{"compound": "hexagonal GaN", "system": "magnesium on the gallium site next to manganese on the gallium site, charge -1, spin 2, about Cs symmetry, nucleus: Ga with 4 N at 1.92 to 1.96 Å, 3.18 Å from the atom with the most spin, mean of 2 alike", "method": "DD-PBE0 on HSE06 geometries", "e²qQ/h for ⁶⁹Ga [MHz]": -6.83, "atomic spin population (Voronoi partitioning) [electrons]": 0.014}